First-principles data

| formula | system | theory | remark | result |
|---|---|---|---|---|
| (001)-oriented polar orthorhombic Hf₀.₅Zr₀.₅O₂ (space group Pca2_1) between short-circuited tantalum-terminated TaN(111) electrodes | 8 cation planes thick, ordered alloy, rock-salt TaN strained to fit the film, abrupt single-domain model, polarization counted from cubic fluorite, polarized from bottom to top, with one O moved from the film's outermost layer into the electrode at the bottom interface, one per 79 Å², neutral cell | r2SCAN+rVV10 | not checked against measurements; an electrode reconstructed; the defect is spread over several sites | number of electrons that the defect gives the bottom electrode's own atoms (Bader) 0.13; number of electrons that the defect gives the top electrode's own atoms (Bader) 0.05; Bader charge of the moved O -1.35 e; depth of the moved O past the electrode's first metal plane 1.45 Å |
| ferroelectric Pca2_1 Hf₀.₅Zr₀.₅O₂(001) film sandwiched between Pt(110) electrodes under short-circuit conditions | 8 cation planes thick, ordered alloy, fcc Pt strained to fit the film, abrupt single-domain model, polarization counted from cubic fluorite, polarized from bottom to top, with one O vacancy in the outermost layer at the top interface, one per 79 Å², neutral cell | r2SCAN+rVV10 | not checked against measurements; the electrode is strained by up to 5.7%; an electrode reconstructed | number of electrons that the defect gives the bottom electrode's own atoms (Bader) 0.01; number of electrons that the defect gives the top electrode's own atoms (Bader) 0.88 |